Computed values

Q: What does DFT-r2SCAN give for a Ga atom (bonded to 4 O at 1.83 to 1.91 Å) in a-InGaZnO₄ (low density, 5.53 g/cc) (no defects, quench #5) (remark: such values missed their lab check; a learned potential made the glass)?
A: The quadrupole interaction constant C_Q of the ⁷¹Ga nucleus is 21.7 MHz and the η (EFG) is 0.15.